First-principles data

| Crystal | Symmetry | Method | Calculated smallest direct gap [eV] |
|---|---|---|---|
| Ga₃In₂P₄As | Cm | hybrid DFT (HSE06) | 1.689 |
| PtSnTiSe₆ | R3 | HSE06+D3(BJ) | 1.177 |